We ran r2SCAN meta-GGA on KY2CuS4 [#63] and found that its clamped-ion dielectric permittivity ε(∞) is 5.83. We ran r2SCAN meta-GGA on Li3Mg3Al2Si [P-62m] and found that its formation enthalpy is -0.10 eV/atom. We ran r2SCAN+rVV10 on Pb2ThGe2O8 [#166] and found that its min ω_opt(Γ) is -137 cm⁻¹ and its maximum zone-center phonon frequency with LO-TO splitting is 892 cm⁻¹. When Y3Si3F2 [#63] is calculated with r2SCAN+rVV10, the net magnetization is 0.00 μB/atom. When KI5O13 [#5] is calculated with r2SCAN+rVV10, the net magnetization is 0.00 μB/atom. When CsGeBrCl2 [#33] is calculated with r2SCAN meta-GGA, the density is 3.34 g/cm3, the energy above the convex hull of competing phases is 32 meV/atom and the atomization energy per atom is 3.11 eV/atom. We ran r2SCAN meta-GGA on NaBa2O [#67] and found that its net magnetization is 0.00 μB/atom. We ran r2SCAN meta-GGA on YZn5 [#191] and found that its net magnetization is 0.00 μB/atom. In the lab, Na3Sb (P63/mmc) shows a density of 2.67 g/cm³ (hexagonal, calculated density). We ran r2SCAN meta-GGA on hexagonal Na3Sb [P63/mmc] and found that its density is 2.72 g/cm3, its energy above the convex hull of competing phases is -88 meV/atom and its atomization energy per atom is 2.02 eV/atom. We ran r2SCAN meta-GGA on PbHf2O5 [Amm2] and found that its net magnetization is 0.00 μB/atom. We ran r2SCAN meta-GGA on TlVO2F2 [#26] and found that its formation enthalpy is -2.44 eV/atom. We ran r2SCAN meta-GGA on Ca2LuO2N [I4/mmm] and found that its cell volume per atom is 13.6 Å³ per atom.